DFT results

Within GW (G0W0@r2SCAN), InGa$_3$P$_4$ in Pm is found to have a calculated VBM–CBM gap of 2.0 eV.